{"formula": "two-atom system of uncharged Ti and Hg in free space", "case": "head-on approach along the lowest potential curve found, at the stated c.m. energy", "xc": "scalar-relativistic r2SCAN", "remark": "not checked against measurements", "minimum internuclear distance at a collision energy of 300 eV [Å]": 0.876, "minimum internuclear distance at a collision energy of 1000 eV [Å]": 0.646, "minimum internuclear distance at a collision energy of 3000 eV [Å]": 0.4594}
{"formula": "two-atom system of uncharged Nb and Tl in free space", "case": "head-on approach along the lowest potential curve found, at the stated c.m. energy", "xc": "scalar-relativistic MP2", "remark": "not checked against measurements; lacks spin-orbit coupling, which matters here", "minimum internuclear distance at a collision energy of 1 eV [Å]": 2.144, "minimum internuclear distance at a collision energy of 3 eV [Å]": 2.031, "minimum internuclear distance at a collision energy of 10 eV [Å]": 1.815, "minimum internuclear distance at a collision energy of 30 eV [Å]": 1.550, "minimum internuclear distance at a collision energy of 100 eV [Å]": 1.246}
{"formula": "an isolated pair of neutral In and Os atoms", "case": "lowest electronic state found, head-on collision, by centre-of-mass energy", "xc": "scalar-relativistic MP2", "remark": "not checked against measurements", "minimum internuclear distance at a collision energy of 300 eV [Å]": 0.989}
{"formula": "two-atom system of uncharged Te and Ba in free space", "case": "head-on approach along the lowest potential curve found, at the stated c.m. energy", "xc": "scalar-relativistic Hartree-Fock", "remark": "not checked against measurements", "minimum internuclear distance at a collision energy of 1 eV [Å]": 2.386, "minimum internuclear distance at a collision energy of 3 eV [Å]": 2.264, "minimum internuclear distance at a collision energy of 10 eV [Å]": 2.021, "minimum internuclear distance at a collision energy of 30 eV [Å]": 1.710, "minimum internuclear distance at a collision energy of 100 eV [Å]": 1.347, "minimum internuclear distance at a collision energy of 300 eV [Å]": 1.037}
{"formula": "two-atom system of uncharged Fe and As in free space", "case": "head-on approach along the lowest potential curve found, at the stated c.m. energy", "xc": "scalar-relativistic r2SCAN", "remark": "not checked against measurements", "minimum internuclear distance at a collision energy of 1000 eV [Å]": 0.549, "minimum internuclear distance at a collision energy of 3000 eV [Å]": 0.3866}
{"formula": "two-atom system of uncharged Li and N in free space", "case": "head-on approach along the lowest potential curve found, at the stated c.m. energy", "xc": "scalar-relativistic MP2", "remark": "not checked against measurements", "minimum internuclear distance at a collision energy of 1000 eV [Å]": 0.146, "minimum internuclear distance at a collision energy of 3000 eV [Å]": 0.0683}
{"formula": "an isolated pair of neutral Li and Kr atoms", "case": "lowest electronic state found, head-on collision, by centre-of-mass energy", "xc": "scalar-relativistic CCSD(T)", "remark": "not checked against measurements", "minimum internuclear distance at a collision energy of 1000 eV [Å]": 0.2913, "minimum internuclear distance at a collision energy of 3000 eV [Å]": 0.1701}
{"formula": "an isolated pair of neutral Ba and Pb atoms", "case": "lowest electronic state found, head-on collision, by centre-of-mass energy", "xc": "scalar-relativistic LDA", "remark": "not checked against measurements", "minimum internuclear distance at a collision energy of 300 eV [Å]": 1.056, "minimum internuclear distance at a collision energy of 1000 eV [Å]": 0.792, "minimum internuclear distance at a collision energy of 3000 eV [Å]": 0.581}